DFT results

formula & case & theory & remark & result \\
\hline
free-standing (101) slab of polar orthorhombic (Pca21) HfO$_2$ with 8 cation layers & polarization along c, per 36 Å² cell: 2 H$_2$O on each side, 1 H⁺ removed from the positive side and added to the negative side & r²SCAN+rVV10 & not checked against measurements & mean bond length of O bound to 3 cations (at the polarization's positive face) 2.11 Å; mean Bader charge of O bound to 3 cations (at the polarization's positive face) -1.31 e; mean bond length of OH bound to 1 cation (at the polarization's positive face) 1.96 Å; mean Bader charge of OH bound to 1 cation (at the polarization's positive face) -0.65 e; mean bond length of OH bound to 2 cations (at the polarization's positive face) 2.14 Å; mean Bader charge of OH bound to 2 cations (at the polarization's positive face) -0.68 e \\
a free-standing (101) film of 8 cation layers cut from polar orthorhombic (Pca21) ZrO2 & polar axis c, with 3 × (O added as a peroxide) on each face per 37 Å² cell & r²SCAN+rVV10 & not checked against measurements & mean bond length of O bound to 3 cations (at the polarization's positive face) 2.09 Å; mean Bader charge of O bound to 3 cations (at the polarization's positive face) -1.29 e; mean bond length of peroxide O bound to 2 cations (at the polarization's positive face) 2.24 Å; mean Bader charge of peroxide O bound to 2 cations (at the polarization's positive face) -0.68 e \\
freestanding (101)-oriented tetragonal Hf$_{0.5}$Zr$_{0.5}$O$_2$ (P42/nmc) thin film with a thickness of 5 cation layers & indexed using lattice parameters 3.6, 3.6 and 5.2 Å, alternating planes of hafnium and zirconium, uptake of 4 H$_2$O per 45 Å² cell on each face & r²SCAN+rVV10 & not checked against measurements; it may have no barrier to the lower form; sensitive to the arrangement of H; only metastable & mean bond length of O bound to 3 cations (at the face with the higher vacuum level) 2.08 Å; mean Bader charge of O bound to 3 cations (at the face with the higher vacuum level) -1.29 e; mean bond length of O bound to 4 cations (at the face with the higher vacuum level) 2.24 Å; mean Bader charge of O bound to 4 cations (at the face with the higher vacuum level) -1.33 e; mean bond length of OH bound to 1 cation (at the face with the higher vacuum level) 2.13 Å; mean Bader charge of OH bound to 1 cation (at the face with the higher vacuum level) -0.71 e \\